Simulation summary

Crystal & System & Theory & Remark & Energy of the solute at its most stable segregation site minus that at an interstitial site in bulk TiSi₂ [eV] \\
\hline
interstitial B at the metastable form of the coincidence interface of C54 TiSi2(001) with N-terminated TiN(111) & 1 solute per 1.38 nm², 7:19 surface-cell coincidence, twist 4.2°, TiN strain -3.1% and -3.6%, axes set so that a < b < c & DFT-r2SCAN & not checked against measurements; an idealized interface, with no sites tried inside the TiN; the clean interface may be only metastable & -1.12 \\